First-principles data

Within r2SCAN+rVV10, one N2 molecule on free-standing pristine monolayer 1H-MoS2 (in its physisorption well) is found to have a distance between the center of mass and the sheet midplane of 4.89 Å, an acute angle between the molecule's axis and the sheet's normal of 86 degrees, a sum of the net atomic Bader charges in the molecule of -0.01 e, a nearest N–S distance (N in the molecule, S in the sheet) of 3.60 Å, a N-N bond length in the molecule of 1.099 Å and a maximum displacement d_max of any atom in the sheet of 0.00 Å.